Simulation summary

Ge2ON2 (0 1 0) surface [Imm2] | r2SCAN+rVV10 | specific surface energy: 1.6 J m-2
K2BiSbTe4 [R-3m] | r2SCAN+rVV10 | magnetic moment: 0.0 μB/atom
LiGa2Al3O8 [P4332] | DFT-r2SCAN | cell volume per atom: 9 Å^3/atom
Cu4La3BaO12 [Im-3] | DFT-r2SCAN | relative mass loss Δm/m0 for the first O2 release step: 0.8 %
NiSc2Ge6 (1 1 0) surface [Cmce], nonmagnetic calculation | r2SCAN+rVV10 | WF: 4.3 eV
CdLi4Ge2Te2Se5 [Cc] | DFT-HSE06 | theoretical electronic band gap: 2.6 eV
WTiO5 [P4/n] | r2SCAN+U+rVV10 | theoretical density: 5.72 g/cc | formation energy ΔEcp relative to the most competing phases: 102 meV/atom
scheelite WSrO4 | DFT-HSE06 | theoretical direct band gap: 6.05 eV | theoretical energy gap including spin-orbit interaction: 6.01 eV